An In atom (neighbours O at 2.05, 2.06, 2.11, 2.18 and 2.49 Å; nearest metal Ga at 3.01 Å; 4.38 Å from the defect) at an O vacancy (charge +1; the missing O was bonded to 2 In and 1 Ga; nearest metals In at 2.0 Å, In at 2.2 Å, Ga at 2.8 Å, Zn at 3.8 Å and Zn at 4.0 Å) in amorphous InGaZnO4 of low density (5.53 g/cm³) was studied in r²SCAN (remark: not checked against measurements; a learned potential made the glass; this method's Ga and In couplings were 30 to 70% too small in two measured radicals; the isotropic part lacks core polarization; this form is never the stable one in HSE06), where its isotropic ¹¹⁵In hyperfine coupling equals 96.1 MHz, its principal ¹¹⁵In hyperfine value (smallest in size) equals 94.3 MHz, its principal ¹¹⁵In hyperfine value (middle in size) equals 95.7 MHz and its principal ¹¹⁵In hyperfine value (largest in size) equals 98.4 MHz.

LuNi$_{4}$Sn in F$\bar{4}$3m, #216 (r2SCAN-relaxed structure) was studied in r2SCAN + SOC, where its product ρλ of resistivity and mean free path (constant mean free path) equals 15.9 ×10⁻¹⁶ Ω m².

Fe on Si's site in 3C-SiC in F-43m (charge +1, 1 unpaired electron, no free-carrier scattering) was studied in r2SCAN + T-matrix and Boltzmann transport (remark: this method missed its lab check on dopants that give free carriers; the defect's scattering is probably a little low; leaves out scattering by the defect's spin or reorientation; may not be converged in the phonon mesh), where its threshold defect concentration (lowering the lattice thermal conductivity at 300 K by 10%) equals 5.9e+18 cm⁻³ and its threshold defect concentration (lowering the lattice thermal conductivity at 300 K by 50%) equals 1.3e+20 cm⁻³.

Within r2SCAN on r2SCAN+rVV10 geometries, a vacuum-separated HfO$_{2}$ (001) slab containing 6 cation planes and constructed from the non-centrosymmetric orthorhombic structure (space group Pca2_1) (polar axis along c, 1×2 cell, OH⁻ added to the positive face and H⁺ to the negative face, 3 of each per 52 Å² cell) (remark: not checked against measurements; includes the effect of the field from its faces' net charge; rough, as the bare film leaves this phase) is found to have an energy change from the bare film (per pair of charges put on the faces, taking up H2O, negative if favorable) of -1.542 eV.